First-principles data

Crystal	Case	Functional	Remark	Highest filled level relative to the polar Pca21 phase's (aligned at the anions) [eV]	Lowest empty level relative to the polar Pca21 phase's (aligned at the anions) [eV]
antipolar o-HfO2 (Pbca) containing 3.12% Al and 3.12% Y on a cation basis plus compensating V_O on 1.56% of the O sublattice	zero pressure, one Hf30AlYO63 SQS	HSE06 on r²SCAN+rVV10 geometries	not checked against measurements	-0.12	0.26
Al/V co-substituted HfO2 (monoclinic, P21/c) with cation fractions of 3.12% and 3.12%, respectively	zero pressure, one Hf30AlVO64 SQS	HSE06 on r²SCAN+rVV10 geometries	not checked against measurements	0.05	0.04
tetragonal (P42/nmc) HfO2 with La on 6.25% of the cation sites, compensating vacancies on 1.56% of the O sites and uncompensated vacancies on 3.12% of the O sites	stress-free, one quasi-random Hf30La2O61 cell	HSE06 on r²SCAN+rVV10 geometries	not checked against measurements; the tetragonal cell is distorted, and is tetragonal only on average	-0.42	0.19
antipolar orthorhombic (Pbca) Hf0.5Zr0.5O2 co-doped with 6.25 cat.% Mg and 6.25 cat.% W	zero pressure, one Hf14Zr14Mg2W2O64 SQS	HSE06 on r²SCAN+rVV10 geometries	not checked against measurements	-0.10	-0.09
centrosymmetric orthorhombic (Pbcn) HfO2 with Ca dopants on 3.12% and Ta dopants on 6.25% of the metal sites	zero pressure, one Hf29Ta2CaO64 SQS	HSE06 on r²SCAN+rVV10 geometries	not checked against measurements	-0.32	0.21
Mg/W co-substituted ZrO2 (monoclinic, P21/c) with cation fractions of 6.25% and 6.25%, respectively	zero pressure, one Zr28Mg2W2O64 SQS	HSE06 on r²SCAN+rVV10 geometries	not checked against measurements	-0.01	-0.10
antipolar orthorhombic (Pbca) ZrO2 with Ca on 6.25% of the cation sites and Nb on 12.5% of the cation sites	stress-free, one quasi-random Zr26Nb4Ca2O64 cell	HSE06 on r²SCAN+rVV10 geometries	not checked against measurements	0.22	-0.17
Al,H-codoped t-ZrO2 (P42/nmc) with 3.12% Al on the cation sublattice and 1.56% H on the anion sublattice	zero pressure, one Zr31AlO63H SQS	HSE06 on r²SCAN+rVV10 geometries	not checked against measurements	-0.14	0.19
non-polar orthorhombic (Pbcn) HfO2 with C on 3.12% of the anion sites and compensating vacancies on 3.12% of the O sites	unstrained Hf32C2O60 supercell	HSE06 on r²SCAN+rVV10 geometries	not checked against measurements	-2.20	-0.32
antipolar orthorhombic (Pbca) ZrO2 with N on 3.12% of the anion sites and H on 3.12% of the anion sites	stress-free, Zr32O60N2H2 cell	HSE06 on r²SCAN+rVV10 geometries	not checked against measurements	-0.03	-0.18
Ho-doped monoclinic HfO2 (P21/c) with Ho on 18.8% of cation sites and charge-compensating vacancies on 4.69% of O sites	zero pressure, one Hf26Ho6O61 SQS	HSE06 on r²SCAN+rVV10 geometries	not checked against measurements; the polar phase is strongly distorted; 4f levels left out	-0.05	-0.20
La,H-codoped t-Hf0.5Zr0.5O2 (P42/nmc) with 3.12% La on the cation sublattice and 1.56% H on the anion sublattice	zero pressure, one Zr16Hf15LaO63H SQS	HSE06 on r²SCAN+rVV10 geometries	not checked against measurements	0.12	0.13
Mg/Nb co-substituted ZrO2 (monoclinic, P21/c) with cation fractions of 6.25% and 12.5%, respectively	zero pressure, one Zr26Nb4Mg2O64 SQS	HSE06 on r²SCAN+rVV10 geometries	not checked against measurements	-0.16	-0.01
tetragonal (P42/nmc) HfO2 with Sr on 3.12% of the cation sites and Nb on 6.25% of the cation sites	stress-free, one quasi-random Hf29Nb2SrO64 cell	HSE06 on r²SCAN+rVV10 geometries	not checked against measurements; the tetragonal cell is distorted, and is tetragonal only on average	-0.09	0.20
barium and tungsten co-doped tetragonal-phase ZrO2 (P42/nmc), at 6.25% and 6.25% of cation sites, respectively	zero pressure, one Zr28Ba2W2O64 SQS	HSE06 on r²SCAN+rVV10 geometries	not checked against measurements; the tetragonal cell is distorted, and is tetragonal only on average	-0.09	0.23
centrosymmetric orthorhombic (Pbcn) HfO2 with La dopants on 3.12% and V dopants on 3.12% of the metal sites	zero pressure, one Hf30LaVO64 SQS	HSE06 on r²SCAN+rVV10 geometries	not checked against measurements	-0.33	0.26
monoclinic (P21/c) ZrO2 with La on 6.25% of the cation sites and H on 3.12% of the anion sites	stress-free, one quasi-random Zr30La2O62H2 cell	HSE06 on r²SCAN+rVV10 geometries	not checked against measurements	-0.04	-0.11